HSE06 predicts that Sc₄InN₃ in #194 has a magnetization M of 0.00 μB per atom. r²SCAN predicts that CaZr₂₇Ti₂₆C₅₄ in #2 has a magnetization M of 0.00 μB per atom. r²SCAN+U gives ZnGa₈V₇O₂₄ in #164 (remark: the magnetic order is undecided) a magnetization M of 0.33 μB per atom. r²SCAN+rVV10 predicts that Y₃Cu₄Sn₄ in #71 has a magnetization M of 0.00 μB per atom. r²SCAN+rVV10 gives Tl₂Ba₃O₆ in #139 a magnetization M of 0.00 μB per atom. r²SCAN predicts that Nb₃V in #63 has a magnetization M of 0.00 μB per atom. r²SCAN+rVV10 gives CuCdF4 in I4/mcm (remark: the magnetic order is undecided) a magnetization M of 0.17 μB per atom. r²SCAN predicts that perovskite KZnF3 in Pm-3m has a magnetization M of 0.00 μB per atom. r²SCAN+rVV10 predicts that La₆UO₁₂ in #148 has a magnetization M of 0.00 μB per atom. r²SCAN predicts that Bi₂Ge₂S₅ in #164 has a magnetization M of 0.00 μB per atom. r²SCAN predicts that W15InB16 in C2 has a magnetization M of 0.00 μB per atom. HSE06 predicts that In₃AlO₆ in #148 has a magnetization M of 0.00 μB per atom. HSE06 gives ZnBeTe₂ in #122 a magnetization M of 0.00 μB per atom. r²SCAN gives La₄IrAg in #216 a magnetization M of 0.00 μB per atom. HSE06 gives Zn₄Fe₄Rh₃VO₁₆ in #12 a magnetization M of 0.07 μB per atom. r²SCAN+rVV10 predicts that YZrGe in #129 has a magnetization M of 0.00 μB per atom.